Simulation summary

1. clean α-Al<sub>2</sub>O<sub>3</sub>(0001), O atom (bonded to H and C, and to Al of the surface) of intact adsorbed MeOH, 0.73 nm⁻² coverage: r²SCAN on r²SCAN+rVV10 geometries ground-state partial charge on O from Bader analysis -1.28 e, O Bader charge (core-hole state, incl. hole charge) -0.79 e, Bader electrons gained by the adsorbate upon core-hole creation (overestimates the charge transfer) 0.13
2. α-cristobalite SiO<sub>2</sub>(101) surface with 4.9 single silanol groups per nm², surface O atom (bonded to Si, and to Hf of the adsorbate; 0.3 Å below the adsorbate-free surface's top heavy atom) beside the adsorbed product of the step O-HfI3* + H2S → O-HfI2(SH)* + HI (earlier: HfI4 binds at O-H and loses I as HI), 0.61 nm⁻² coverage: r²SCAN on r²SCAN+rVV10 geometries (remark: the product may have lower forms) ground-state partial charge on O from Bader analysis -1.43 e, O Bader charge (core-hole state, incl. hole charge) -0.83 e